Computed values

- amorphous InGaZnO4 (cooled at 270 K/ps), O atom (bonded to 2 Ga; 2.62 Å from the defect) at interstitial H (charge +1; as a hydroxyl; nearest metals Zn at 2.5 Å, In at 2.8 Å, In at 2.8 Å, Ga at 3.0 Å and In at 3.1 Å): r2SCAN meta-GGA (remark: not checked against measurements; a learned potential made the glass; without the cell's charged background, about 0.2 eV higher per unit of positive charge; with the core hole its sign may differ) initial-state chemical shift of the O 1s binding energy from its mean in the defect-free film -0.25 eV, initial-state O 1s core-level binding energy shift relative to the same atom in the defect-free structure 0.03 eV